With r2SCAN+U+rVV10, we obtain for Ni5O6 (No. 12) (remark: the magnetic order is undecided) a maximum local moment m_max of 1.66 μB, a spontaneous magnetization of 0.22 T and a magnetic energy difference ΔE = E_other − E_FM (lowest-energy other order) of -47 meV per magnetic atom.
Calculations on Y15CoO16(O2)8 (Cm) with PBE0 (remark: the magnetic order is undecided) yield a maximum local moment m_max of 2.99 μB and a spontaneous magnetization of 0.08 T.
With r2SCAN+U+rVV10, we obtain for R-phase bismuth ferrite a maximum local moment m_max of 3.89 μB, a spontaneous magnetization of 0.00 T and a magnetic energy difference ΔE = E_other − E_FM (lowest-energy other order) of -218 meV per magnetic atom. Experiment gives it an ordered moment of 3.75 μB (R3c, for Fe). Experiment gives BiFeO3 (R3c) a saturation magnetisation of 0.03213 T (298 K, weak ferromagnetism of thin film, fields up to 10 kOe, VSM).
Calculations on tricobalt tetrasulfide (No. 227) with DFT-r2SCAN yield a maximum local moment m_max of 2.00 μB, a spontaneous magnetization of 0.00 T and a magnetic energy difference ΔE = E_other − E_FM (lowest-energy other order) of -128 meV per magnetic atom.